Calculated properties

cyclo[CH2CHCHCHCHCH] adsorbed on Rh(111) precovered with 7.9 CO per nm² (1.01 nm² of surface per periodic cell) was studied in rev-vdW-DF2, where its d(C_ads–Rh_surf), shortest equals 2.16 Å and its longest C-C bond length in the adsorbate equals 1.50 Å.
CNH(ads) on RhAl(110) with Al/Rh termination was studied in rev-vdW-DF2, where its d(C_ads–Rh_surf), shortest equals 1.89 Å, its C–N bond length in the adsorbate equals 1.19 Å and its N–H bond length in the adsorbate equals 1.01 Å.